Computed values

C4 Ir1 Yb3(001) surface (#12)
functional: r2SCAN+rVV10
surface energy: 1.15 J/m²

Cu1 Na1 O6 P2 (#15)
functional: derived from HSE06, and from the study of self-trapping (r2SCAN, with the carrier's self-interaction removed), with any spin-orbit correction
calculated band gap, with any spin-orbit shift, less the depth of the self-trapped hole's level: 2.03 eV

Ag2 Al2 Ge1 S8 Sn3 (#4)
functional: HSE06
calculated least direct gap: 2.65 eV
calculated band gap with spin-orbit coupling: 2.47 eV

Os1 Ru1 Ti2(331) surface (#225)
functional: r²SCAN
work function: 4.18 eV

Cu1 Li1 Se4 Y2 (#160)
functional: r²SCAN
electronic permittivity by r2SCAN: 7.14

Nb2O3(SO4)2 (R32)
functional: r2SCAN+rVV10
density: 3.65 g/cm³
energy above competing phases: -30 meV/atom
cohesive energy: 5.50 eV/atom
experiment: Nb2O3(SO4)2 (phase not stated): density 3.148 g/cm³ (single crystal)

L10-ordered MnIr
functional: r²SCAN
bulk modulus: 225 GPa

Al1 Au1 Pd2(001) surface (#129)
functional: r²SCAN
adsorption energy of F by r2SCAN: 0.71 eV

Al1 B4 N2 Ti3(10-16) surface (#194)
functional: r²SCAN
work function: 4.49 eV

ZrFeGe2 (Pbam), (110) surface
functional: r²SCAN
work function: 4.00 eV

F3 H3 Hg2 O2 (#4)
functional: r2SCAN+rVV10
shear modulus: 13 GPa
Young's modulus: 35 GPa

Li4Ca3Si2N6 (C2/m)
functional: r²SCAN
formation energy: -1.16 eV per atom

ScAlTe3 (Cmc21), neutral Te vacancy
functional: HSE06+D3
change of the net moment by a vacancy: 0.00 μB

Mg7Be8InS16 (P1)
functional: r2SCANh
volume: 18.4 Å³ per atom

Be2 In1 N4 P1(101) surface (#121)
functional: r2SCAN+rVV10
surface energy: 2.41 J/m²

Ni13 Pd2 Ta5 (#139)
functional: r²SCAN
bulk modulus: 241 GPa

Mg2 Ni2 O9 Ta2 (#165)
functional: HSE06
volume: 10.7 Å³ per atom

In16 S16 Se7 Sn1 (#35)
functional: HSEsol
magnetic moment: 0.00 μB per atom

Cd1 Cu2 Ge3 S8 (#166)
functional: r²SCAN
magnetic moment: 0.00 μB per atom

Cs4 F9 Na1 O3 Sn1 W1 (#6)
functional: r²SCAN
electron self-trapping energy: 1.74 eV
depth of the self-trapped electron's level: 3.79 eV
self-trapping energy of an electron on a metal or metalloid: 1.74 eV

Be2 In1 Li1 Te4 (#82)
functional: r2SCAN+rVV10
shear modulus: 24 GPa
Young's modulus: 60 GPa

CuGaSi2As4 (I-42m)
functional: r²SCAN
shear modulus: 50 GPa
Young's modulus: 124 GPa

Nb4SiSeS3 (I4/mcm)
functional: r²SCAN
volume: 32.5 Å³ per atom

Al4 Mg19 P84 Si40 Zn21 (#5)
functional: LAK
density: 2.76 g/cm³
energy above competing phases: 24 meV/atom